DFT results

Calculations on outdiffusion of atomic fluorine at the cobalt/silicon-terminated CoSi$_2$(110) surface (9.9 F/nm² adlayer (8 per cell), initial state: weakest-bound atom at its most stable site up to 2.15 Å deep, final state: at its most stable surface site, others adsorbed throughout) with RPBE on rescaled rev-vdW-DF2 geometries (remark: not checked against measurements; the shallow and deep sites lie at nearly one depth; the layer reconstructs the surface, and other reconstructions may be lower; the saddle leads to a state with another adatom moved; not the effective barrier, as the route passes a lower minimum that would trap the atom) yield an energy of the saddle point relative to the starting site (without zero-point energy) of 0.16 eV.

Calculations on inward diffusion of O at the Si-terminated tetragonal WSi2(112) surface (the most weakly bound atom of an adsorbed layer of 4.8 O atoms/nm² (4 per cell), with the others left on the surface, from its most stable site on the surface to that up to 2.15 Å deep) with rev-vdW-DF2 (remark: not checked against measurements; a lower route may have been missed; the saddle leads to a state with another adatom moved; not the effective barrier, as the route passes a lower minimum that would trap the atom) yield an energy of the saddle point relative to the starting site (without zero-point energy) of 2.59 eV.

Calculations on out-diffusion of fluorine at the (111) face of iridium (the most weakly bound atom of an adsorbed layer of 5.2 F atoms/nm² (3 per cell), with the others left on the surface, from its most stable site 2.15 to 4.3 Å deep to that on the surface) with r2SCAN+rVV10 on rescaled rev-vdW-DF2 geometries (remark: not checked against measurements; metastable, as a structure with a displaced host atom lies over 1 eV lower; the saddle leads to a state with a displaced host atom; the saddle leads to a state with another adatom moved; not the effective barrier, as the route passes a lower minimum that would trap the atom) yield an energy of the saddle point relative to the starting site (without zero-point energy) of -0.01 eV.

With rev-vdW-DF2, we obtain for F out-diffusion at Si-terminated NiSi$_2$(111) (9.8 F/nm² adlayer (5 per cell), initial state: weakest-bound atom at its most stable site up to 2.58 Å deep, final state: at its most stable surface site, others adsorbed throughout) (remark: not checked against measurements; the saddle leads to a state with another adatom moved; not the effective barrier, as the route passes a lower minimum that would trap the atom) an energy of the saddle point relative to the starting site (without zero-point energy) of 0.00 eV.

Calculations on O out-diffusion at Si-terminated Mo$_3$Si(110) (1.5 O atoms/nm², from the lowest-energy site at a depth of 2.15–4.3 Å to the lowest-energy site within 2.15 Å below the surface) with RPBE on rescaled rev-vdW-DF2 geometries (remark: not checked against measurements; not the effective barrier, as the route passes a lower minimum that would trap the atom) yield an energy of the saddle point relative to the starting site (without zero-point energy) of 0.53 eV.

Calculations on out-diffusion of fluorine at the (110) face of tungsten (6 F adatoms per cell (10.5 per nm²), the least tightly bound one going from its lowest-energy absorbed state 2.15–4.3 Å deep to the lowest-energy one up to 2.15 Å deep, the rest staying on the surface) with rev-vdW-DF2 (remark: not checked against measurements; the saddle leads to a state with another adatom moved; not the effective barrier, as the route passes a lower minimum that would trap the atom) yield an energy of the saddle point relative to the starting site (without zero-point energy) of 0.74 eV.

Calculations on near-surface P migration away from the bulk at stepped Ru(10$\bar{1}$5) (phosphorus at 1.0 atoms/nm², subsurface-to-surface, from the lowest-energy site 2.15–4.3 Å deep to the lowest-energy surface site) with BEEF-vdW on rescaled rev-vdW-DF2 geometries (remark: not checked against measurements; metastable, as a structure with a displaced host atom lies over 1 eV lower; a lower route may have been missed; not the effective barrier, as the route passes a lower minimum that would trap the atom) yield an energy of the saddle point relative to the starting site (without zero-point energy) of 0.04 eV.

With r2SCAN+rVV10 on rescaled rev-vdW-DF2 geometries, we obtain for phosphorus out-diffusion at the Si-terminated C49-TiSi$_2$(021) surface (axes a < c < b, 1.2 P atoms/nm², from its most stable site up to 2.37 Å deep to that on the surface) (remark: not checked against measurements; the real surface would probably be partly covered by its own adatoms; a host atom moved far off its site; metastable, as a structure with a displaced host atom lies over 1 eV lower; the saddle leads to a state with a displaced host atom; not the effective barrier, as the route passes a lower minimum that would trap the atom) an energy of the saddle point relative to the starting site (without zero-point energy) of 0.00 eV.